Simulation summary

Q: What does r²SCAN give for tetragonal Rh4AuSn3 (space group #123)?
A: The density is 12.12 g/cm3, the ⟨d_NN⟩ is 2.763 angstrom, the lattice parameter a is 4.338 angstrom, the cell parameter along the c axis is 7.020 angstrom and the avg. NN distance at the Sn site (8 neighbors) is 2.772 angstrom.

Task: estimate the r²SCAN+D3(BJ) result for monoclinic HfZr2PtS8 (space group #10).
Answer: density 5.260 g/cm3, ⟨d_NN⟩ 2.490 angstrom, lattice parameter a 5.820 angstrom, length of lattice vector b 3.631 angstrom, cell parameter along the c axis 12.14 angstrom and interaxial angle β in the conventional cell 90.96 °

Task: estimate the GGA-PBEsol result for SrMnIrAs2 (space group F222).
Answer: density 8.366 g/cm3, ⟨d_NN⟩ 2.599 angstrom, lattice parameter a 5.596 angstrom, length of lattice vector b 5.598 angstrom, cell parameter along the c axis 12.28 angstrom and avg. NN distance at the Ir site (4 neighbors) 2.437 angstrom

Task: estimate the r²SCAN result for cubic Zr4IrRh3As4 (space group #215).
Answer: density 8.578 g/cm3, ⟨d_NN⟩ 2.633 angstrom, lattice parameter a 6.088 angstrom and avg. NN distance at the Zr site (4 neighbors) 2.636 angstrom

Q: What does HSE give for Rb2AgAuCl5F (space group Fmm2)?
A: The density is 3.901 g/cm3, the ⟨d_NN⟩ is 2.506 angstrom, the lattice parameter a is 10.34 angstrom, the length of lattice vector b is 11.34 angstrom, the cell parameter along the c axis is 9.752 angstrom and the avg. NN distance at the Rb site (12 neighbors) is 3.729 angstrom.

Q: What does GGA-PBEsol give for tetragonal NaTaO3 (space group #127)?
A: The density is 7.012 g/cm3, the ⟨d_NN⟩ is 2.086 angstrom, the lattice parameter a is 5.491 angstrom, the cell parameter along the c axis is 3.958 angstrom and the smallest separation between any tantalum atom and another atom is 1.979 angstrom.
Experiment gives NaTaO3 (P4/mbm) a = 5.508, c = 3.882 Å (tetragonal perovskite, powder, sol-gel, 50 nm crystallites, X-ray diffraction). Experiment gives NaTaO3 (Pnma) a density of 7.127 g/cm³ (single crystal).

Task: estimate the r²SCAN result for hexagonal ordered Sc1.5Ga0.5N (space group #194).
Answer: density 4.490 g/cm3, ⟨d_NN⟩ 2.339 angstrom, lattice parameter a 3.213 angstrom, cell parameter along the c axis 19.24 angstrom and avg. NN distance at the Ga site (12 neighbors) 3.081 angstrom

Q: What does r²SCAN give for 9R-ZnS (space group #160)?
A: The density is 4.132 g/cm3, the ⟨d_NN⟩ is 2.333 angstrom, the lattice parameter a is 3.808 angstrom, the cell parameter along the c axis is 28.07 angstrom and the avg. NN distance at the Zn site (4 neighbors) is 2.334 angstrom.
As measured, ZnS (R3m) has a density of 4.13 g/cm³ (matraite (3R), calculated from cell for pure ZnS, X-ray) and a = 3.82, c = 28.08 Å (9R).

Q: What does r²SCAN give for orthorhombic Mg2CdSnSe4 (space group #47)?
A: The density is 5.349 g/cm3 and the ⟨d_NN⟩ is 2.810 angstrom.

Q: What does r²SCAN give for B7AlAs2Sb6 (space group Pm)?
A: The density is 5.573 g/cm3, the ⟨d_NN⟩ is 2.228 angstrom, the lattice parameter a is 7.492 angstrom, the length of lattice vector b is 3.708 angstrom, the cell parameter along the c axis is 10.54 angstrom and the interaxial angle β in the conventional cell is 90.13 °.

Task: estimate the r²SCAN result for AlInS2 (space group R-3m).
Answer: density 4.191 g/cm3, ⟨d_NN⟩ 2.619 angstrom, lattice parameter a 3.543 angstrom, cell parameter along the c axis 22.51 angstrom and avg. NN distance at the Al site (6 neighbors) 2.431 angstrom

Q: What does r²SCAN give for Zr2V4Mo2Si3Ge (space group C2)?
A: The density is 6.673 g/cm3, the ⟨d_NN⟩ is 2.542 angstrom, the lattice parameter a is 8.678 angstrom, the length of lattice vector b is 8.382 angstrom, the cell parameter along the c axis is 5.028 angstrom and the interaxial angle β in the conventional cell is 90.11 °.

Task: estimate the GGA-PBEsol result for tetragonal Ba3CaTi4O10 (space group #139).
Answer: density 5.422 g/cm3, ⟨d_NN⟩ 2.126 angstrom, lattice parameter a 5.548 angstrom, cell parameter along the c axis 15.99 angstrom and avg. NN distance at the Ca site (12 neighbors) 2.797 angstrom

Task: estimate the GGA-PBEsol result for orthorhombic Ni2Co3Ru5 (space group #38) (ordered Amm2 structure with 40% unlike-atom pairs).
Answer: density 11.15 g/cm3, ⟨d_NN⟩ 2.504 angstrom, lattice parameter a 3.664 angstrom, length of lattice vector b 3.663 angstrom and cell parameter along the c axis 17.75 angstrom

Q: What does r²SCAN give for trigonal CrWMo2C2N2 (space group #164)?
A: The density is 10.21 g/cm3, the ⟨d_NN⟩ is 2.128 angstrom, the lattice parameter a is 2.842 angstrom, the cell parameter along the c axis is 22.32 angstrom and the avg. NN distance at the W site (6 neighbors) is 2.150 angstrom.

Q: What does GGA-PBEsol give for monoclinic Au4Hf2Se5S (space group #6)?
A: The density is 9.094 g/cm3, the ⟨d_NN⟩ is 2.506 angstrom, the lattice parameter a is 6.980 angstrom, the length of lattice vector b is 3.689 angstrom, the cell parameter along the c axis is 11.15 angstrom and the interaxial angle β in the conventional cell is 91.35 °.

Task: estimate the GGA-PBEsol result for rhombohedral GdLiS2 (space group #166).
Answer: density 4.734 g/cm3, ⟨d_NN⟩ 2.710 angstrom, lattice parameter a 3.907 angstrom, cell parameter along the c axis 18.17 angstrom and avg. NN distance at the Li site (6 neighbors) 2.703 angstrom

Q: What does r²SCAN give for monoclinic Mg4In4Al (space group #8)?
A: The density is 4.800 g/cm3, the ⟨d_NN⟩ is 3.076 angstrom, the lattice parameter a is 13.66 angstrom, the length of lattice vector b is 4.323 angstrom, the cell parameter along the c axis is 9.447 angstrom and the interaxial angle β in the conventional cell is 133.6 °.

Task: estimate the r²SCAN result for LaTa2Si2C (space group P4/mmm).
Answer: density 8.954 g/cm3, ⟨d_NN⟩ 2.359 angstrom, lattice parameter a 4.299 angstrom, cell parameter along the c axis 5.711 angstrom and avg. NN distance at the Ta site (2 neighbors) 2.149 angstrom

Task: estimate the r²SCAN result for ZrCu4Cd (space group F-43m).
Answer: density 8.867 g/cm3, ⟨d_NN⟩ 2.615 angstrom, lattice parameter a 7.000 angstrom and avg. NN distance at the Cd site (16 neighbors) 2.934 angstrom

Task: estimate the r²SCAN result for K2Li2CuPdS4 (space group Cm).
Answer: density 3.020 g/cm3, ⟨d_NN⟩ 2.509 angstrom, lattice parameter a 8.797 angstrom, length of lattice vector b 3.511 angstrom, cell parameter along the c axis 13.90 angstrom and interaxial angle β in the conventional cell 92.52 °

Task: estimate the r²SCAN result for hexagonal Sn6CuTeSe (space group #174).
Answer: density 6.860 g/cm3, ⟨d_NN⟩ 2.953 angstrom, lattice parameter a 8.202 angstrom, cell parameter along the c axis 4.082 angstrom and mean radius of the first coordination shell around the tin site 3.351 angstrom

Task: estimate the r²SCAN result for hexagonal Pd2AsTe (space group #187).
Answer: density 8.770 g/cm3, ⟨d_NN⟩ 2.687 angstrom, lattice parameter a 3.980 angstrom, cell parameter along the c axis 5.734 angstrom and avg. NN distance at the As site (6 neighbors) 2.665 angstrom

Task: estimate the r²SCAN result for Nb6C5S (space group P-31m).
Answer: density 7.509 g/cm3, ⟨d_NN⟩ 2.246 angstrom, lattice parameter a 5.453 angstrom, cell parameter along the c axis 5.579 angstrom and avg. NN distance at the S site (6 neighbors) 2.427 angstrom